ZrIrSi, (100) slab, thickness ≈ 13 Å, Ge substituted for the outermost Si by r2SCAN → work function 4.70 eV
Sc4AuZnGa2 [R-3m], Cd(Zn) center, 1/4 substitution by PET-OMat-S (machine-learned potential) → substitution energy 0.29 eV